{"compound": "H adsorbed on the Si-terminated (112) surface of tetragonal MoSi2 with 5.6 preadsorbed I atoms per nm²", "system": "cell cross-section 1.24 nm^2", "method": "RPBE//rev-vdW-DF2", "remark": "the same calculation in rev-vdW-DF2 missed its lab check on clean surfaces; the surface itself rearranges; the search may have missed a lower arrangement of the layer", "formation energy (against H2(g)) [eV]": -0.05, "change in adsorption energy from the clean surface (positive if weaker) [eV]": 0.43}
{"compound": "interstitial O near the interface of SiO2 on Si3N4", "system": "0.5 Å into the amorphous SiO2 from interface 2, bonded to 2 Si at charge +2, bonded to 2 Si at charge -2, Fermi level at the VBM of amorphous Si3N4, against O2 molecules", "method": "HISS", "remark": "one site in one model; includes a wider rearrangement of the stack; not checked against measurements", "formation energy (charge +1) [eV]": -1.48, "formation energy (charge 0) [eV]": 0.21}
{"compound": "interstitial O in amorphous In-Ga-Zn oxide (In:Ga:Zn = 2:3:1)", "system": "at a site where it rests at charge 0 as a peroxide ion, with O bonded to Ga at 1.97 Å, In at 2.33 Å, In at 2.57 Å, and O bonded to In at 2.28 Å, In at 2.43 Å, Fermi level at the conduction band minimum, against ½O2", "method": "HISS", "remark": "a learned potential made the glass; not checked against measurements, and a related check on crystals missed; a single hole may be bound too weakly; one site in one model", "formation energy (charge -1) [eV]": -0.51}
{"compound": "H interstitial near the interface of SiO2 on the (0001) and (000-1) faces of 4H-SiC, model 3", "system": "1.2 Å into the amorphous SiO2 from interface 1, the Si face, (0001), of 4H-SiC against SiO2, bonded to 1 C at charge +1, bonded to 1 Si at charge -1, Fermi level at the VBM of 4H-SiC, against H2 molecules", "method": "DFT (r2SCAN)", "remark": "one site in one model; not checked against measurements", "formation energy (charge +1) [eV]": -1.41, "formation energy (charge 0) [eV]": -0.12, "formation energy (charge -1) [eV]": 2.14}
{"compound": "CHN(CH)CH2CHN* on Co/Si-terminated CoSi2(110)", "method": "optB88-vdW//rev-vdW-DF2", "remark": "the same calculation in rev-vdW-DF2 missed its lab check", "formation energy (against CH4(g), NH3(g) and H2(g)) [eV]": 4.99}
{"compound": "atomic Si adsorbed on Si-terminated PtSi(011) (axes b < a < c) precovered with 15.8 Si per nm²", "system": "cell cross-section 1.58 nm^2", "method": "optB88-vdW//rev-vdW-DF2", "remark": "the same calculation in rev-vdW-DF2 missed its lab check on clean surfaces; the search may have missed a lower arrangement of the layer", "formation energy (against SiH4(g) and H2(g)) [eV]": 0.23, "change in adsorption energy from the clean surface (positive if weaker) [eV]": 0.07}
{"compound": "cyclo[C(CH3)CH2CH2CHCH] adsorbate on Al-terminated D023-ZrAl3(110)", "method": "r2SCAN+rVV10//rev-vdW-DF2", "remark": "the same calculation in rev-vdW-DF2 missed its lab check", "formation energy (against CH4(g) and H2(g)) [eV]": 5.42}
{"compound": "HCOO* on hfac-precovered Ru(0001) (1.3 hfac/nm²)", "system": "1.59 nm² cell, hfac: hexafluoroacetylacetonate", "method": "rev-vdW-DF2", "remark": "this method missed its lab check on clean surfaces", "formation energy (against H2O(g), CH4(g) and H2(g)) [eV]": 0.55}
{"compound": "atomic H adsorbed on Ir(111) precovered with 2.5 (Cp) per nm²", "system": "1.61 nm² cell", "method": "rev-vdW-DF2", "remark": "this method missed its lab check on clean surfaces", "formation energy (against H2(g)) [eV]": -0.47}
{"compound": "RhCl2 adsorbed on Rh(100)", "method": "RPBE//rev-vdW-DF2", "remark": "the same calculation in rev-vdW-DF2 missed its lab check", "formation energy (against Rh(s), HCl(g) and H2(g)) [eV]": -0.91}
{"compound": "SiH2Cl on Si-terminated NiSi2(111) with a preadsorbed PF3 density of 1.7 × 10¹⁴ cm⁻²", "system": "cell cross-section 1.15 nm^2", "method": "r2SCAN+rVV10//rev-vdW-DF2", "remark": "the same calculation in rev-vdW-DF2 missed its lab check on clean surfaces; an adsorbed state may be short-lived", "formation energy (against SiH4(g), HCl(g) and H2(g)) [eV]": -1.72, "change in adsorption energy from the clean surface (positive if weaker) [eV]": -0.08}
{"compound": "H interstitial close to the Si(001)/Al2O3 interface", "system": "1.0 Å into the amorphous Al2O3 from interface 2, the lower (001) face of Si against Al2O3, bonded to 1 O at charge +1, bonded to 1 Si at charge -1, Fermi level at the VBM of Si, against H2 molecules", "method": "HISS", "remark": "one site in one model; its depth differs with its charge; not checked against measurements", "formation energy (charge -1) [eV]": 1.41}
{"compound": "interstitial H near the interface of Si2N2O on Si(001)", "system": "1.3 Å into the Si from interface 2, bonded to 2 Si at charge +1, bonded to 1 Si at charge -1, Fermi level at the VBM of Si, against H2 molecules", "method": "DFT (r2SCAN)", "remark": "one site in one model; not checked against measurements", "formation energy (charge +1) [eV]": 0.42, "formation energy (charge 0) [eV]": 1.01, "formation energy (charge -1) [eV]": 1.71}
{"compound": "CH3CH(CH3)NH adsorbed on Al/Cu-terminated η2-CuAl(001) (axes b < c < a)", "method": "RPBE//rev-vdW-DF2", "remark": "the same calculation in rev-vdW-DF2 missed its lab check", "formation energy (against CH4(g), NH3(g) and H2(g)) [eV]": 1.85}
{"compound": "SiH2I adsorbed on Si-terminated TaSi2(10-12) precovered with 9.2 Cl per nm²", "system": "cell cross-section 1.53 nm^2", "method": "RPBE//rev-vdW-DF2", "remark": "the same calculation in rev-vdW-DF2 missed its lab check on clean surfaces; the surface itself rearranges; the layer rearranges into a higher form than its reference, and a lower one may exist; the layer has a lower arrangement that the search missed; may include a further rebuilding of the surface; the layer is metastable", "formation energy (against SiH4(g), HI(g) and H2(g)) [eV]": 0.75, "change in adsorption energy from the clean surface (positive if weaker) [eV]": 1.72}
{"compound": "N_O near the a-HfO2/a-InGa3Zn2O8 interface", "system": "0.1 Å into the amorphous InGa3Zn2O8 from interface 1, at a site bonded to 2 Hf + 1 In, Fermi level at the VBM of amorphous InGa3Zn2O8, against N2 molecules and O2 molecules", "method": "HISS", "remark": "one site in one model; includes a wider rearrangement of the stack; not converged with the cell's size; its depth differs with its charge; not checked against measurements", "formation energy (charge +1) [eV]": 1.60}